First-principles data

Pb₂MgSn₂S₅ (R3̄m, rhombohedral) by r2SCAN (remark: doubtful: the gap is so narrow that the bands may be crossed or inverted) => computed band gap 0.12 eV
Cd₂Mg₂SeTe₃ (P3m1, trigonal) by HSE06 => computed band gap 2.02 eV
Na₃TaSeTe₃ (R3m, rhombohedral) by revM11 => computed band gap 5.70 eV
Ba₂SH₂ (I4/mmm, tetragonal) by SCAN0 => computed band gap 4.32 eV
HfTiPd₄ (Cmmm, orthorhombic) by OFR2 => computed band gap 0.00 eV
GaAlAs2 (P3m1), on the lattice of GaAlP2 by GW (G0W0 from r2SCAN) => computed band gap 1.88 eV
Pt₃AuPd₂Cu₆ (I4mm, tetragonal), biaxially strained by +1.5% in the (100) plane by r2SCAN => computed band gap 0.00 eV
HfZrTi₂As₂ (Cmmm, orthorhombic) by HSE06 => computed band gap 0.00 eV
Ta₂Nb₂VN₅ (P6̄m2, hexagonal) by WC => computed band gap 0.00 eV
UAsTe (P4/nmm, tetragonal), biaxially strained by +3% in the (001) plane by HSE06 => computed band gap 0.00 eV [lab value: unstrained UAsTe (UGeTe type, I4/mmm): band gap 0 eV (metallic, no gap)]
PuCo₂Si₂ (Fmmm, orthorhombic), uniaxial strain ∥ [100]: +2.25% by MS-PBEl (remark: doubtful) => computed band gap 0.00 eV
ZnGa2SeTe3 (C2) by HSE06 => computed band gap 1.86 eV
Ta₂Co₉Ni (P4/mmm, tetragonal) by HSE06 => computed band gap 0.00 eV
Hf₃C₂ (P3̄m1, trigonal) by HSE06 => computed band gap 0.00 eV
gamma-MoC (P6̄m2, hexagonal), uniaxial strain ∥ [11̄00]: -1% by HSE06 => computed band gap 0.00 eV [lab value: unstrained MoC (phase not stated): band gap 0 eV (a metal, no gap)]
Pd6InGe (I4/mmm), on the lattice of Au6InGe by PBEsol => computed band gap 0.00 eV